First-principles data

Calculations on AlTiIrW (space group F-43m) (on the lattice of NbIrTiAl) with PBEsol+DMFT yield a computed energy gap of 0.00 eV.